Formula; System; Functional; Remark; Oxygen-17 quadrupolar coupling C_Q [MHz]; Electric-field-gradient (EFG) asymmetry η
amorphous InGaZnO4 (cooled at 270 K/ps); "O atom (bonded to 2 In and 1 Zn; to 1 In, 1 Ga and 1 Zn without the defect; 2.19 Å from the defect) at an O vacancy (charge +2; the missing O was bonded to 2 In and 1 Zn; nearest metals Zn at 2.0 Å, In at 2.0 Å, In at 2.6 Å, Ga at 3.1 Å and Ga at 3.2 Å)"; r²SCAN; "such values missed their lab check; a learned potential made the glass"; 5.81; 0.40